[RPBE on rescaled r²SCAN geometries] cubic RuAl (Pm3̄m, no. 221), isolated 1.9 nm thick (110) slab, 9 atomic layers, with 7.9 O atoms/nm² adsorbed in an ordered layer on the top face (remark: this method missed its lab check on elements' work functions): work function Φ averaged over both faces = 5.08 eV
[r²SCAN+rVV10] one Zn atom on free-standing graphene with a 21.8° tilt boundary of pentagons and heptagons, where it lands, in a periodic sheet of 96 atoms: φ on the metal-atom side = 4.47 eV